First-principles data

[DFT (PBEsol)] Ga2PSb (space group Cm): ΔH_f = -0.18 eV atom⁻¹
[DFT (PBE)] Mo2W2NbTa (space group Amm2), (1,1) superlattice (remark: doubtful: it includes the strain energy of another functional's geometry): ΔH_f = -0.04 eV atom⁻¹
[MACE-MPA-0 (machine-learned potential)] Ga3AlN2SbP (space group Cm), 1 + 1 superlattice: ΔH_f = -0.21 eV atom⁻¹
[PET-OMat-S+D3(BJ) (machine-learned potential)] Al2B2N2AsP (space group P-6m2), 3 + 3 superlattice: ΔH_f = -0.31 eV atom⁻¹
[SevenNet-0 (machine-learned potential)] Cu2AgNi (space group P4/mmm): ΔH_f = 0.15 eV atom⁻¹
[DFT-LDA] VS2, sheet (remark: doubtful: it includes the strain energy of another functional's geometry): ΔH_f = -1.01 eV atom⁻¹
[DFT (PBE)] HgZnSTe (space group P3m1): ΔH_f = -0.33 eV atom⁻¹
[DFT-LDA] W3Mo3Nb2 (space group R-3m), (1,1) superlattice: ΔH_f = -0.07 eV atom⁻¹
[DFT (PBEsol)] GeSiO4 (space group I4_1md): ΔH_f = -2.28 eV atom⁻¹
[DFT (PBE)] cubic LaTiO3 (space group Pm-3m) (remark: doubtful: it includes the strain energy of another functional's geometry): ΔH_f = -3.16 eV atom⁻¹
[MACE-MPA-0 (machine-learned potential)] SnNiCuAg (space group Pm), (2,2) superlattice: ΔH_f = 0.04 eV atom⁻¹
[PET-OMAD-S (machine-learned potential)] B4AsPSb2 (space group R3m), (1,1) superlattice: ΔH_f = 0.17 eV atom⁻¹
[revTPSS] Cr4CN3 (space group Cmmm) (remark: not the ground state; doubtful: it includes the strain energy of another functional's geometry): ΔH_f = -0.26 eV atom⁻¹
[DFT-LDA] HfCl4 (space group P2/c) (remark: doubtful: it includes the strain energy of another functional's geometry): ΔH_f = -2.04 eV atom⁻¹ [measured: formation enthalpy = -237 kcal/mol, or -2.06 eV/atom (298 K)]
[MS2] VHfLi2 (space group Pmmm) (remark: doubtful: it includes the strain energy of another functional's geometry): ΔH_f = 0.44 eV atom⁻¹
[DFT-LDA] NbWSeSTe2 (space group P3m1), 1 + 1 superlattice: ΔH_f = -0.55 eV atom⁻¹
[PET-OMat-S (machine-learned potential)] CoRhMn2 (space group Fm-3m): ΔH_f = -0.10 eV atom⁻¹
[LAK] PtVNi (space group P4/nmm), (1,1) superlattice (remark: doubtful: it includes the strain energy of another functional's geometry): ΔH_f = 0.14 eV atom⁻¹
[DFT (PBEsol)] InHf (space group Pnma): ΔH_f = -0.05 eV atom⁻¹
[revPBE] MoZnSrBaO6 (space group F-43m), (1,1) superlattice (remark: doubtful: it includes the strain energy of another functional's geometry): ΔH_f = -2.09 eV atom⁻¹
[PBEsol+D3(BJ)] ZnSnTe2, sheet (remark: doubtful: it includes the strain energy of another functional's geometry): ΔH_f = 0.01 eV atom⁻¹
[PW91] ZnAuY (space group I4mm): ΔH_f = -0.57 eV atom⁻¹
[DFT-LDA] Sn2NiFeTi2 (space group P-4m2), (1,1) superlattice (remark: doubtful: it includes the strain energy of another functional's geometry): ΔH_f = -0.35 eV atom⁻¹
[r2SCAN meta-GGA] NbTaCTe (space group Imm2): ΔH_f = -0.06 eV atom⁻¹
[DFT (PBEsol)] KLiNb2O6 (space group R3): ΔH_f = -2.56 eV atom⁻¹
[DFT (PBEsol)] Fe2PtPd (space group Pmmm): ΔH_f = -0.14 eV atom⁻¹
[DFT (PBEsol)] AlInO3 (space group Cm): ΔH_f = -2.21 eV atom⁻¹
[PET-OMAD-S (machine-learned potential)] Nb6GaSb (space group P-4m2), 2 + 2 superlattice: ΔH_f = -0.27 eV atom⁻¹
[r2SCAN meta-GGA] SnTiSi2Ge4 (space group P222_1), (2,2) superlattice (remark: doubtful: it includes the strain energy of another functional's geometry): ΔH_f = 0.19 eV atom⁻¹
[RPBE] Bi2AuAgBa2 (space group P-3m1), (2,2) superlattice: ΔH_f = -0.77 eV atom⁻¹
[PET-OMat-S (machine-learned potential)] MoSiC2 (space group P6_3mc): ΔH_f = 0.26 eV atom⁻¹
[DFT (PBE)] Ni2Co2SiGe3 (space group P1), (2,2) superlattice: ΔH_f = -0.33 eV atom⁻¹